First-principles data

Task: estimate the GGA-PBEsol result for delafossite CuScO2 (R-3m) (remark: doubtful).
Answer: hole effective mass m$_{h}$* harmonically averaged over directions 0.901 m_0

Task: estimate the GGA-PBEsol result for tetragonal Al1 Ru2 Ta1 (P4/mmm) (remark: without LO-TO splitting).
Answer: highest Γ-point phonon frequency 365 cm⁻¹

Q: What does GGA-PBEsol give for tetragonal Co2 Hf1 Si2 (I4/mmm)?
A: The elastic stiffness constant C$_{33}$ is 356.5 GPa, the elastic stiffness constant C$_{44}$ is 120.6 GPa, the isotropic Poisson ratio (VRH) is 0.266, the longitudinal acoustic velocity (polycrystalline average) is 6.309 km s⁻¹, the isotropic aggregate V$_{S}$ is 3.562 km s⁻¹ and the Debye temperature from elastic constants is 502.3 K.

Q: What does r²SCAN give for tetragonal In1 N2 Sc1 (P4/mmm) ((001) biaxial strain, ε = -1%)?
A: The average volume per atom is 12 Å^3/atom.

Q: What does PET-OMat-S+D3(BJ) (machine-learned potential) give for cubic Al4 As1 P3 (P$\bar{4}$3m)?
A: The longitudinal acoustic velocity (polycrystalline average) is 7.251 km s⁻¹, the isotropic aggregate V$_{S}$ is 4.051 km s⁻¹ and the Debye temperature from elastic constants is 487.8 K.

Q: What does GGA-PBEsol give for C54 titanium disilicide ((001) biaxial strain, ε = -2%)?
A: The EPC constant λ is 0.252 and the mean free path of electrons at 300 K is 13.44 nm.

Task: estimate the PBEsol+D3 result for MgZnSe2 (P3m1) (+1% biaxial strain in the (0001) plane).
Answer: calculated smallest direct gap 1.723 eV

Q: What does r²SCAN give for hexagonal Hf1 N2 W1 (P$\bar{6}$m2)?
A: The lowest optical phonon frequency at Γ (imaginary shown as negative) is 126.0 cm⁻¹.